Simulation summary

Formula & System & Method & Remark & Result \\
\hline
amorphous mixed oxide of indium, gallium and zinc in the atomic proportions 1:2:1 & O atom (bonded to 1 In, 2 Ga and 1 Zn; 3.22 Å from the defect) at interstitial H (charge -1; as a hydroxyl; nearest metals Ga at 2.4 Å, Ga at 2.4 Å, In at 2.8 Å, Ga at 2.9 Å and Ga at 3.0 Å) & LAK on r2SCAN geometries & such values missed their lab check; a learned potential made the glass; it may ionize in a larger cell; metals trap two of the electrons, and in HSE06 such forms are almost never as stable as charge +1; includes a lasting rearrangement of the glass & quadrupole coupling C_Q of ¹⁷O 2.16 MHz \\
amorphous Ga-Zn oxide (Ga:Zn = 5:1) & O atom (bonded to 3 Ga and 1 Zn; 3.06 Å from the defect) at an O vacancy with one H 3.9 Å away (charge -1; as H on metal; the missing O was bonded to 2 Ga and 2 Zn; the metals nearest to the vacant site are Ga at 1.4 Å, Ga at 1.7 Å, Ga at 2.1 Å, Ga at 3.0 Å and Ga at 3.6 Å) & HSE06 on r2SCAN geometries & such values missed their lab check; a learned potential made the glass; metals trap two of the electrons & quadrupole coupling C_Q of ¹⁷O -2.03 MHz \\
amorphous InZnO_x (In/Zn = 1/3) & O atom (bonded to 2 In and 2 Zn; 3.24 Å from the defect) at an O vacancy with one H 2.5 Å away (charge -1; as H on metal; the missing O was bonded to 1 In and 3 Zn; the metals nearest to the vacant site are Zn at 1.5 Å, Zn at 1.7 Å, In at 2.1 Å, Zn at 2.1 Å and Zn at 3.1 Å) & DFT (r2SCAN) & such values missed their lab check; a learned potential made the glass; it may ionize in a larger cell; metals trap two of the electrons, and in HSE06 such forms are almost never as stable as charge +1 & quadrupole coupling C_Q of ¹⁷O -2.81 MHz; field-gradient asymmetry η 0.54 \\
amorphous mixed oxide of indium, gallium and zinc in the atomic proportions 2:3:1 & O atom (bonded to 2 In and 1 Ga at 1.79 to 2.19 Å), pristine, quenched model 7 & LAK on r2SCAN geometries & such values missed their lab check; a learned potential made the glass & quadrupole coupling C_Q of ¹⁷O 5.79 MHz \\
amorphous mixed oxide of indium, gallium and zinc in the atomic proportions 1:4:1 & O atom (bonded to 3 Ga; 3.16 Å from the defect) at an O vacancy holding two H (charge +2; as one H on metal and a hydroxyl; the missing O was bonded to 1 In, 1 Ga and 1 Zn; nearest metals Ga at 2.0 Å, In at 2.2 Å, Zn at 2.2 Å, Ga at 3.2 Å and Ga at 3.8 Å) & DFT (r2SCAN) & such values missed their lab check; a learned potential made the glass & quadrupole coupling C_Q of ¹⁷O 6.11 MHz; field-gradient asymmetry η 0.12 \\
a-InGaZnO$_4$ (cooling rate 3 K/ps) & O atom (bonded to 2 In and 1 Ga at 1.81 to 2.20 Å), pristine, quenched model 6 & r2SCAN with semicore states & such values missed their lab check; a learned potential made the glass & quadrupole coupling C_Q of ¹⁷O 5.47 MHz \\
amorphous mixed oxide of indium, gallium and zinc in the atomic proportions 1:3:6 & O atom (bonded to 1 Ga and 2 Zn; to 1 Ga and 3 Zn without the defect; 3.26 Å from the defect) at interstitial H (charge -1; as H on metal; nearest metals Zn at 1.7 Å, Zn at 1.7 Å, Ga at 2.9 Å, Zn at 3.1 Å and Ga at 3.4 Å) & HSE06 on r2SCAN geometries & such values missed their lab check; a learned potential made the glass; usually not the lowest form at this charge & quadrupole coupling C_Q of ¹⁷O 4.96 MHz \\
amorphous InGaO_x (In/Ga = 1/5) & O atom (bonded to 3 Ga at 1.85 to 1.94 Å) (the lower in coupling of 2 such), pristine, quenched model 5 & LAK on r2SCAN geometries & such values missed their lab check; a learned potential made the glass & quadrupole coupling C_Q of ¹⁷O 4.53 MHz \\
amorphous mixed oxide of indium, gallium and zinc in the atomic proportions 3:2:1 & O atom (bonded to 2 In, 1 Ga and 1 Zn; 3.35 Å from the defect) at interstitial H (charge +1; as a hydroxyl; nearest metals In at 2.4 Å, In at 2.6 Å, Ga at 3.0 Å, In at 3.1 Å and In at 3.3 Å) & DFT (r2SCAN) & such values missed their lab check; a learned potential made the glass & quadrupole coupling C_Q of ¹⁷O -2.97 MHz; field-gradient asymmetry η 0.51 \\
amorphous mixed oxide of indium, gallium and zinc in the atomic proportions 2:1:3 & O atom (bonded to 2 In and 2 Zn at 1.92 to 2.54 Å), pristine, quenched model 4 & r2SCAN with semicore states & such values missed their lab check; a learned potential made the glass & quadrupole coupling C_Q of ¹⁷O 2.16 MHz \\
amorphous In-Ga-Zn oxide (In:Ga:Zn = 10:1:1) & O atom (bonded to 2 In and 1 Zn; 3.14 Å from the defect) at an O vacancy holding two H (charge 0; as two H on metals; the missing O was bonded to 3 In and 1 Ga; nearest metals Ga at 1.8 Å, In at 2.3 Å, In at 2.4 Å, In at 2.5 Å and In at 3.6 Å) & HSE06 on r2SCAN geometries & such values missed their lab check; a learned potential made the glass; includes a lasting rearrangement of the glass & quadrupole coupling C_Q of ¹⁷O 4.96 MHz \\
amorphous GaZnO_x (Ga/Zn = 1/5) & O atom (bonded to 4 Zn; 2.93 Å from the defect) at interstitial H (charge -1; as a hydroxyl; nearest metals Zn at 2.3 Å, Zn at 2.3 Å, Ga at 2.4 Å, Zn at 2.4 Å and Zn at 2.6 Å) & LAK on r2SCAN geometries & such values missed their lab check; a learned potential made the glass; it may ionize in a larger cell; metals trap two of the electrons, and in HSE06 such forms are almost never as stable as charge +1 & quadrupole coupling C_Q of ¹⁷O 1.64 MHz \\